Ag on C's site in NbC (Fm-3m) was studied in PBEsol on r2SCAN geometries (remark: not checked against measurements; the ideal crystal is unstable in this method), where its Ag impurity formation energy, referenced to bulk Ag and diamond equals 4.65 eV.
Within r2SCAN, the nitrogen-silicon pair (N<sub>O</sub>–Si<sub>Al</sub>) in α-Al<sub>2</sub>O<sub>3</sub> (R-3c) (charge +1, C1 symmetry, atom: the defect's Si, with 5 O and 1 N as neighbours) is found to have a highest single-atom vibrational wavenumber with all other atoms frozen of 574 cm-1, a single-atom vibrational frequency along the axis of intermediate stiffness with all other atoms frozen of 507 cm-1 and an Einstein wavenumber along the softest principal axis (all other atoms fixed) of 478 cm-1.
F on O's site next to Li on Ga's site in beta-Ga2O3 (C2/m) (charge 0, spin 1/2, on the Ga site with 4 O at a mean 1.84 Å and the O site with 3 Ga at a mean 1.91 Å, about C1 symmetry, nucleus: Ga with 4 O at 1.82 to 1.89 Å, 1.89 Å from the atom with the most spin) was studied in r2SCAN on HSE06 geometries (remark: the isotropic part lacks core polarization; in a test radical the isotropic part was over 25% off the all-electron value), where its ⁶⁹Ga isotropic hyperfine coupling equals -82.2 MHz and its Ga-69 dipolar hyperfine constant A<sub>dip</sub> (A∥ = A<sub>iso</sub> + 2A_dip) equals 1.44 MHz.
An N atom (bonded to 2 C and Zr; one of 2 alike) of intact adsorbed Zr(NMe2)4 on clean m-HfO<sub>2</sub>(-111) (0.76 nm⁻² coverage) was studied in r2SCAN+rVV10, where its min. N-C bond distance equals 1.44 Å, its d<sub>max</sub>(N–C) equals 1.45 Å, its d_N-Zr equals 2.09 Å and its Δz above the uppermost heavy atom of the adsorbate-free surface equals 2.7 Å.
Zinc-site manganese in orthorhombic ordered Mg<sub>0.5</sub>Zn<sub>0.5</sub>O (Pmc2<sub>1</sub>) (atomically ordered alloy) was studied in DD-RSH-CAM (remark: this method missed its lab check), where its q<sub>max</sub> (stable charge states) equals 2 e and its lowest stable charge state q equals 0.00 e.
Within r2SCAN+rVV10, one HCl molecule in normal-density amorphous SiO<sub>2</sub> generated by bond switching (at one cell's bottleneck, in a ring of 9 Si and 9 O atoms, centred 1.92 Å from the nearest atom of the undisturbed glass, closest contact H to O 2.20 Å, at the transition state) (remark: the glass is a bond-switching model) is found to have a highest harmonic eigenfrequency of the guest with the glass immobilised of 2950 cm-1, a 2nd highest harmonic vibrational wavenumber of the guest in the rigid glass of 440 cm-1, a 3rd highest guest harmonic frequency in the frozen-host approximation of 290 cm-1, a rigid-host harmonic frequency ω of guest mode 4 (in descending order of frequency) of 230 cm-1 and a rigid-host harmonic frequency ω of guest mode 5 (in descending order of frequency) of 130 cm-1.
Ge segregated at the Σ3 (112)[1-10] symmetric tilt grain boundary in fcc Ir (most stable solute configuration, Γ = 1/0.72 atoms/nm²) was studied in r2SCAN, where its minimum Ge-Ir distance from the solute equals 2.58 Å, its Ge solute charge from Bader analysis equals 0.66 e and its atomic volume of the Ge solute (Voronoi) equals 15.4 Å³.
Pd on Al's site in GaAl7N8 (Cm) (an ordered alloy, on the 2a site with 4 N neighbours at a mean 1.90 Å) was studied in DD-RSH-CAM, where its luminescence band width at room temperature for capture of an electron by the defect with charge 0 equals 0.55 eV.